First-principles data

## a Si dangling bond (backed by two N and one O) near the interface of Si4O5N2 on Si(001), 1.9 Å into the amorphous Si4O5N2 from interface 1, total charge 0, reaction: Si-H + HCl → Si-Cl + H2
HSE results
remark: one path at one site in one model; not checked against measurements
initial-state energy EIS referenced to the isolated neutral passivated dangling bond and HCl(g): 0.04 eV
transition-state energy relative to the isolated neutral passivated site and gas-phase HCl: 1.93 eV
energy of the reaction end point, taking the isolated charge-neutral passivated site plus HCl(g) as zero: -0.21 eV
ΔE(∞), reactants and products each at infinite separation: -0.24 eV

## •Si≡O3 defect near the interface of SiO2 on Si-strained Si0.75Ge0.25(001), 3.6 Å into the amorphous SiO2 from interface 2, total charge 0, reaction: Si-H + HCl → Si-Cl + H2
HISS results
remark: one path at one site in one model; not checked against measurements
initial-state energy EIS referenced to the isolated neutral passivated dangling bond and HCl(g): 0.06 eV
transition-state energy relative to the isolated neutral passivated site and gas-phase HCl: 1.91 eV
energy of the reaction end point, taking the isolated charge-neutral passivated site plus HCl(g) as zero: -0.34 eV
ΔE(∞), reactants and products each at infinite separation: -0.68 eV

## near-interface Si dangling bond (back bonds: 2 Si, 1 O) in a HfO2/SiO2/Si(001) stack, 0.5 Å into the Si from interface 4, the lower (001) face of Si against SiO2, total charge 0, reaction: Si-H + HCl → Si-Cl + H2
HISS results
remark: one path at one site in one model; not checked against measurements
initial-state energy EIS referenced to the isolated neutral passivated dangling bond and HCl(g): -0.26 eV
transition-state energy relative to the isolated neutral passivated site and gas-phase HCl: 0.98 eV
energy of the reaction end point, taking the isolated charge-neutral passivated site plus HCl(g) as zero: -0.51 eV
ΔE(∞), reactants and products each at infinite separation: -0.73 eV

## a Si dangling bond (backed by three O) near the interface of SiO2 on Si(001) (model 2), 2.6 Å into the amorphous SiO2 from interface 1, total charge 0, reaction: Si-H + HCl → Si-Cl + H2
HISS results
remark: one path at one site in one model; not checked against measurements
initial-state energy EIS referenced to the isolated neutral passivated dangling bond and HCl(g): 0.13 eV
transition-state energy relative to the isolated neutral passivated site and gas-phase HCl: 2.19 eV
energy of the reaction end point, taking the isolated charge-neutral passivated site plus HCl(g) as zero: -0.31 eV
ΔE(∞), reactants and products each at infinite separation: -0.34 eV

## a Si dangling bond (backed by one Ge, one O and one Si) near the interface of HfO2/SiO2 on Si0.75Ge0.25(001) strained to Si, 0.6 Å into the Si0.75Ge0.25 from interface 1, the upper (001) face of Si0.75Ge0.25 against SiO2, total charge 0, reaction: Si-H + HCl → Si-Cl + H2
r2SCAN+rVV10 results
remark: one path at one site in one model; an end point may not be fully relaxed; not checked against measurements
initial-state energy EIS referenced to the isolated neutral passivated dangling bond and HCl(g): -1.01 eV
transition-state energy relative to the isolated neutral passivated site and gas-phase HCl: 1.61 eV
energy of the reaction end point, taking the isolated charge-neutral passivated site plus HCl(g) as zero: -0.57 eV
ΔE(∞), reactants and products each at infinite separation: -0.68 eV